formula & system & theory & remark & overall permeation barrier along the optimal minimum-energy path (MEP) through the glass, referenced to the isolated gas species [eV] & overall diffusion barrier along the optimal minimum-energy path (MEP) through the glass, referenced to the lowest-energy site [eV] \\
\hline
amorphous SiO$_{2}$ (densified) & one NH3 molecule, at one cell's bottleneck, in a ring of 11 Si and 11 O atoms, centred 2.13 Å from the nearest atom of the undisturbed glass, closest contact H to O 1.93 Å & rev-vdW-DF2 on r2SCAN+rVV10 geometries & not checked against measurements; the glass is a bond-switching model; a lower path may be missing & 0.92 & 1.38 \\
organosilicate glass (SiCOH) with CH3/Si = 2/3 (Si$_{27}$C$_{18}$O$_{45}$H$_{54}$ model) & one CO2 molecule, at one cell's bottleneck, centred 1.94 Å from the nearest atom of the undisturbed glass, closest contact O to H 2.41 Å & r2SCAN on r2SCAN+rVV10 geometries & not checked against measurements; the glass is a bond-switching model; what the saddle joins is unconfirmed; the top is approximate, as no saddle converged & 0.06 & 0.14 \\